When an O atom (neighbours Zn at 1.99 Å (which has 4 O), In at 2.07 Å (5 O), In at 2.13 Å (6 O), Ga at 2.25 Å (5 O)) in amorphous In-Ga-Zn oxide (In:Ga:Zn = 1:1:2) (defect-free, quenched sample 3, 1 eV broadening, energy scale calibrated to ZnO's measured peak) is calculated with r2SCAN with a full core hole (remark: not checked against measurements; a learned potential made the glass), the X-ray absorption cross-section σ at O K-edge peak 1 of 2 is 1.08 Mb and the maximum cross-section σ_max of O K-edge absorption peak 2 of 2 is 0.82 Mb.
When the reaction Si-O + H2O → Si-OH + H-O of one molecule with one Si-O bond in amorphous HfSiO4 (at one 1.65 Å bond picked for a low transition state, with the attacked Si bonded to 4 O, and the leaving O to 1 Si and 2 Hf at angles of 102° and 127° to the bond) is calculated with rev-vdW-DF2 on r2SCAN+rVV10 geometries (remark: barely checked against measurements; a learned potential made the glass; other bonds change too; probably about 0.2 eV too low, to judge by coupled cluster on molecules; the search is unsure in glasses with a metal; the highest of 2 saddles; includes the molecule's move from another atom, where it may react more easily; the attacked bond doesn't fully break; a higher saddle may lie on the way), the ETS − E(lowest state of the molecule beside the bond) is 0.38 eV.
We ran r2SCAN + T-matrix and Boltzmann transport on the point defect Ga_Ge in Ge (charge -1, no free-carrier scattering) (remark: this method missed its lab check on dopants that give free carriers) and found that its defect concentration at which κ_latt(300 K) is 10% below its defect-free value is 2e+20 cm⁻³.
When bis(cyclopentadienyl)ruthenium adsorbed on a full inhibitor layer of acetylacetone (enol) (bound by Hacac + NH2* → C5H7O2* + NH3; 3.4 per nm²), less one molecule per cell, on amorphous Si₃N₄ film surface with NH₂ and NH site densities of 4.3 and 4.3 nm⁻², respectively (1.16 nm² cell, gas at 10 Pa) is calculated with transition-state theory on ωB97M-V//r2SCAN+rVV10 (remark: not checked against measurements; one patch of a glass that a learned potential made; the slab has a lower form; with estimated vibrations), the base-10 logarithm of the equilibrium fractional coverage of the intact adsorbate at 250 °C, without reactions is -5.4.
We ran HSE06+rVV10 on r2SCAN+rVV10 geometries on one Fe atom on free-standing monolayer 1H-MoS2 with two neighbouring empty S columns (remark: not checked against measurements; assumes that the spin changes freely; leaving the opening costs more) and found that its cross-layer diffusion barrier starting at the landing site is 2.07 eV.
When the reaction C4H12NSi* + H2 → C4H13NSi + H* at a full inhibitor layer of bis(dimethylamino)dimethylsilane (bound by SiMe2(NMe2)2 + H* → SiC4H12N* + C2H7N; 1.7 per nm²) on amorphous HfO₂ surface with an OH density of 6.7 nm⁻² (1.19 nm² cell, gas at 10 Pa) is calculated with transition-state theory on optB88-vdW//r2SCAN+rVV10 (remark: r2SCAN+rVV10 missed its lab check on layers' densities and losses; from a constrained structure, not a true saddle; one patch of a glass that a learned potential made; with estimated vibrations), the log10(k/s⁻¹) from the adsorbed state at 250 °C is -17.0.
When the gas-phase reaction RuCl3 + H2 → RuHCl2 + HCl is calculated with PBE0-D3(BJ) (remark: not checked against measurements), the ΔH_rxn at 298 K is 9.3 kJ/mol and the reaction entropy at 298 K and 1 bar is 22 J/(mol K).
We ran HSE06 on r2SCAN geometries on an In atom (neighbours O at 2.06, 2.10 and 2.26 Å; nearest metal Zn at 2.76 Å; 2.35 Å from the defect) with the most spin in its sphere at an O vacancy holding one H (charge 0; as H on metal; the missing O was bonded to 2 In and 1 Zn; nearest metals Zn at 1.7 Å, In at 2.3 Å, In at 2.4 Å, Ga at 3.2 Å and Ga at 3.7 Å) in InGaZnO₄ (amorphous, low density, 4.75 g/cm³) (remark: a learned potential made the glass; this form is never the stable one in HSE06) and found that its s-projected atomic spin population (PAW sphere) is 0.175 electrons, its p spin population ρp inside the atom's PAW sphere is 0.069 electrons and its d spin density integrated over the atom's PAW sphere is 0.012 electrons.
We ran r2SCAN-D4//ωB97X-D3(BJ) on dissociative electron capture by Pt(O₂CH)₂ in the gas phase giving Pt(O₂CH) + O₂CH⁻ (remark: not checked against measurements) and found that its 0 K thermochemical limit for the reaction is 1.47 eV.
When an O atom (bonded to 1 In and 3 Zn; 3.72 Å from the defect) at an O vacancy (charge +2; the missing O was bonded to 3 In and 1 Zn; nearest metals In at 2.3 Å, Zn at 2.5 Å, In at 2.7 Å, In at 3.2 Å and In at 3.3 Å) in amorphous oxide of In and Zn in the atomic ratio 1:2 is calculated with LAK on r2SCAN geometries (remark: such values missed their lab check; a learned potential made the glass; the sign means little, as η is near 1), the ¹⁷O quadrupole coupling constant (C_Q) is 2.28 MHz.
We ran PBEsol on perovskite GdScO3 ((001) film at +3% biaxial strain, space group Cc, pseudocubic axes a ≤ b, single domain at 0 K and fixed strain) (remark: not checked against measurements) and found that its large-signal out-of-plane permittivity over ±1 MV/cm is 18.7, its induced out-of-plane polarisation at a field of 1 MV/cm, in the stiffer sense is 1.57 μC/cm² and its energy density ∫E dP on charging to 1 MV/cm in the stiffer of the two out-of-plane directions is 0.78 J/cm³.
When an O atom (bonded to 3 Ga; 2.82 Å from the defect) at an O vacancy holding one H (charge +1; as H on metal; the missing O was bonded to 2 Ga and 1 Zn; nearest metals Ga at 1.7 Å, Zn at 1.9 Å, Ga at 2.1 Å, Ga at 2.9 Å and In at 3.5 Å) in amorphous In-Ga-Zn oxide (In:Ga:Zn = 1:3:2) is calculated with LAK on r2SCAN geometries (remark: such values missed their lab check; a learned potential made the glass), the ¹⁷O quadrupole coupling constant (C_Q) is 5.19 MHz.
We ran CCSD(T)//ωB97X-D3(BJ) on the process SeCl₂(g) + e⁻ → SeCl(g) + Cl⁺(g) + 2e⁻ (remark: not checked against measurements) and found that its 0 K thermochemical limit for the reaction is 15.33 eV.
When CH₃CH₂CO on Co(0001) is calculated with rev-vdW-DF2 (remark: this method missed its lab check), the reaction energy to form it from the gases CH₄, H₂O and H₂ is 2.29 eV.
When adsorbed SiH₄ on the Si termination of C49-TiSi₂(021) (indexed with a < c < b) is calculated with rev-vdW-DF2, the change in zero-point energy upon adsorption is 0.04 eV, the adsorbate net charge from Bader charge analysis is -0.07 e, the adsorption-induced work function shift Δφ for a surface area of 1.36 nm² per adsorbate is -0.21 eV and the largest harmonic frequency of the adsorbed species is 2192 1/cm.
We ran PBE0-D3(BJ)//ωB97X-D3(BJ) on the formation of the ScI(OH)⁺/I⁻ ion pair in electron collisions with free ScI₂(OH) molecules (remark: not checked against measurements) and found that its 0 K thermochemical limit for the reaction is 7.26 eV.
When wurtzite Al₀.₇₅Sc₀.₂₅N with Be on 12.5% of the cation sites and compensating vacancies on 4.17% of the N sites (stress-free, one quasi-random Al30Sc12Be6N46 cell, single domain) is calculated with r2SCAN+rVV10 (remark: not checked against measurements; functionals disagree widely), the piezoelectric tensor component e33 is 1.83 C m⁻².
We ran detailed balance with unit sticking on optB88-vdW//rev-vdW-DF2 on AlF₃ on W(110) (remark: the same calculation in rev-vdW-DF2 missed its lab check on binding energies) and found that its log10(kd/s⁻¹) for desorption at 200 °C is -4.1, its log10(kd/s⁻¹) for desorption at 300 °C is -0.5 and its log10(kd/s⁻¹) for desorption at 400 °C is 1.9.
We ran r2SCAN + Boltzmann transport with a constant mean free path on Mg₂Ga₅ in I4/mmm, #139 (r2SCAN structure) (remark: this method missed its lab check) and found that its 295 K Hall concentration (unsigned, from the mean Hall coefficient) is 2.04 ×10²² cm⁻³ and its ratio of Hall mobility to mean free path (in nm) at 295 K is 1.57 cm²/(V s).
We ran HSE06 ΔSCF on r2SCAN+rVV10 geometries on an S atom (bonded to H and C, and to Al of the surface) of intact adsorbed MeSH on OH-terminated amorphous Al₂O₃ (7.2 OH nm⁻²) (coverage 0.90 per nm²) (remark: not checked against measurements; one small patch, and a learned potential made the glass; the surface is metastable, as it has a lower form) and found that its core-level S 2p3/2 binding-energy shift (relative to S bonded to H and C in gaseous MeSH) is 0.20 eV.
When the reaction Ru(CH3C(CH)CHC(CH2)CH3)(EtCp)* → Ru(EtCp)* + CH3C(CH)CHC(CH2)CH3* on Ru(0001) is calculated with rev-vdW-DF2 (remark: this method puts whole depositions too far uphill), the surface reaction energy ΔE, each adsorbate in its own cell is -0.31 eV.
We ran PBEsol on Ga₀.₇₅Sc₀.₂₅N in the flat-layer P6_3/mmc-type hexagonal structure (planarity imposed), 16.7% of cation sites occupied by Gd (stress-free, one quasi-random Ga28Sc12Gd8N48 cell) (remark: not checked against measurements) and found that its E − Ewz is 158.0 meV per formula unit.
When the gas-phase dissociation MnMe(CO)3 → Mn(CO)3 + CH3 is calculated with PBE0-D3(BJ)//ωB97X-D3(BJ) (remark: not checked against measurements; the double hybrid and the other functionals disagree; a ground state's spin is unsure), the bond dissociation energy D_0 is 1.86 eV.
We ran harmonic transition-state theory on rev-vdW-DF2 on *CH₃N(CH₃)CH₂CN(CH₂)CH₃ → *CH₃N(CH₃)CH₂CN(CH)CH₃ + *H on the Al/Co-terminated CoAl(110) facet (remark: this method missed its lab check on barriers) and found that its base-10 logarithm of the forward reaction rate constant in s⁻¹ at 200 °C is 10.4, its base-10 logarithm of the forward reaction rate constant in s⁻¹ at 300 °C is 10.9, its base-10 logarithm of the forward reaction rate constant in s⁻¹ at 400 °C is 11.3 and its base-10 logarithm of the per-site reverse rate constant in s⁻¹ at 300 °C and unit coverages is 5.9.